Computed values

DFT (PBEsol) run on orthorhombic PrScPt2Zn (F222) finished: calculated E_gap = 0.0 eV
r2SCAN meta-GGA run on hexagonal Hf2ZrTiN4 (P-6m2) finished: calculated E_gap = 0.0 eV
r2SCAN meta-GGA run on monoclinic NbNi4Ga (C2/m), ε_biax = -1% in the (010) plane finished: calculated E_gap = 0.0 eV
TPSS run on monoclinic Cs2OsO2F4 (C2/m), +1.2% uniaxial strain parallel to [001] finished: calculated E_gap = 1.4 eV
DFT (PBEsol) run on tetragonal AgLaSn (P4/nmm) finished: calculated E_gap = 0.0 eV
r2SCAN meta-GGA run on rhombohedral AlBP2 (R3m), under 4 GPa finished: calculated E_gap = 0.7 eV
HSE12s+SOC run on Hg2TeSe (Pmn21) finished: calculated E_gap = 0.6 eV
DFT-LDA run on triclinic SrCuAgGeSSe3 (P1) finished: calculated E_gap = 0.5 eV
CAM-B3LYP run on monoclinic Cu2HgSiS4 (Pc), applied [001]–[010] shear of +4.5% finished: calculated E_gap = 4.7 eV
LDA (VWN) run on cubic Mn3Rh (Pm-3m), ε_biax = +2.25% in the (001) plane finished: calculated E_gap = 0.0 eV
optB88-vdW run on monoclinic Nb2CuRh (C2/m) finished: calculated E_gap = 0.0 eV
DFT (PBEsol) run on orthorhombic La2CuAu (Amm2), at the lattice parameters of La2PtAu finished: calculated E_gap = 0.0 eV
HISS run on tetragonal Ta5Ni2 (I4/mmm), at the lattice parameters of Ta5Pd2 finished: calculated E_gap = 0.0 eV
OFR2 run on SrYAl4 (F-43m), +1% biaxial strain in the (110) plane finished: calculated E_gap = 0.0 eV
HSE06 hybrid DFT run on ScBiS2 (C2/c), -0.8% uniaxial strain along [010] finished: calculated E_gap = 0.0 eV
r2SCAN+D3(BJ)-ATM run on trigonal Sr3Ti2ZrO9 (P-3m1) finished: calculated E_gap = 2.6 eV